Simulation summary

[r2SCAN] Fe₃Al₂Ge in No. 194: formation energy = -0.14 eV per atom
[r2SCAN+rVV10] KInSe₂ in No. 140: density = 4.64 g/cm³, energy above competing phases = -85 meV/atom, cohesive energy = 3.34 eV/atom
[r2SCAN] cubic SrNbO₃, (100) face: surface energy = 1.31 J/m²
[r2SCAN+U] Ba₂MnB₆O₁₂ in No. 148: shear modulus = 30 GPa, Young's modulus = 77 GPa
[r2SCAN] wurtzite ZnSe in P63mc: shear modulus = 30 GPa, Young's modulus = 77 GPa; vs measured: ZnSe (F-43m): shear modulus 28.5 GPa (polycrystal); ZnSe (zinc blende, F-43m): Young's modulus 67.3 GPa
[r2SCAN] B2 titanium monoaluminide, (310) face: surface energy = 1.78 J/m²
[r2SCAN+rVV10] NiBi3 in Pnma: density = 10.90 g/cm³, energy above competing phases = 13 meV/atom, cohesive energy = 3.13 eV/atom, states at Fermi level = 0.46 per eV per atom; vs measured: density 10.9 g/cm³ (single crystal, X-ray density, X-ray diffraction)
[HSE06] Li8MnO6 in R-3: calculated band gap = 3.86 eV
[the RPA on a second structure type (on r2SCAN's orbitals)] CaMgS₂ in No. 166: relative energy of the chalcopyrite form by the RPA = 181 meV per atom, absolute RPA energy difference from the chalcopyrite form = 181 meV per atom
[r2SCAN] G-phase Zr₆Co₇Al₁₆: bulk modulus = 138 GPa
[r2SCAN] Ti₂NbTl in No. 63: volume = 18.3 Å³ per atom
[r2SCAN] ilmenite-type NaNbO3 in R-3: bulk modulus = 87 GPa; vs measured: NaNbO3 (Pbcm): bulk modulus 157.5 GPa (298 K)
[HSE06] (C₆H₁₆O₂N₂)(HI₂O₆)(IO₃) in No. 4: calculated least direct gap = 4.75 eV
[r2SCAN+U] Ti₃GeO₈ in No. 21: magnetic moment = 0.00 μB per atom
[r2SCAN] rhombohedral sodium azide, (01-12) face: ionization energy = 5.56 eV
[r2SCAN] Li₃RhAl₄ in No. 229: magnetic moment = 0.00 μB per atom
[r2SCAN] LN-type zinc tin trioxide: density = 6.86 g/cm³, cohesive energy = 4.39 eV/atom
[r2SCAN] La₁₂Co₆Ag in No. 204: largest atomic moment = 0.96 μB, magnetisation = 0.01 T, size of the spin polarisation at Fermi level = 3 %, lead of parallel spins over the best other order = -18 meV per magnetic atom
[r2SCAN+U] Fe2O3 in Ia-3: gain of a non-collinear order over the lowest collinear one = 0.0 meV per magnetic atom, gain of a non-collinear order with the crystal held = 4.2 meV per magnetic atom, gain of a non-coplanar order over the lowest flat or collinear one = 0.0 meV per magnetic atom, gain of the lowest order found, collinear or not, over the try's own = 0.0 meV per magnetic atom, net moment per magnetic atom with spins free to turn = 0.00 μB, magnetisation with spins free to turn = 0.00 T
[HSE06] Y₂BeO₄ in No. 62: Young's modulus in HSE06 = 169 GPa, shear modulus = 66.5 GPa, bulk modulus = 124 GPa
[a test of r2SCAN's magnetic order (no splitting calculated)] Eu₂MgH₆ in No. 164 (remark: not an altermagnet): mean altermagnetic splitting in HSE06 = 0.000 eV
[derived from diffusion Monte Carlo on cohesion (with LDA's fixed nodes) and from the RPA on formation and cohesion (on r2SCAN's orbitals)] Sr(SH)I in No. 186: shortfall of the RPA's cohesive energy = 0.19 eV per atom
[r2SCAN] laurite (ruthenium(IV) sulfide): formation energy = -0.70 eV per atom; vs measured: formation enthalpy -47 kcal/mol (298 K)
[r2SCAN] In₆ReO₁₂ in No. 148: formation energy = -1.79 eV per atom